- NiBe3 in Fm-3m, No. 225, (110) face: r2SCAN (remark: on (110), nearest to Be and Ni) transition-state energy for splitting H2S in r2SCAN -0.18 eV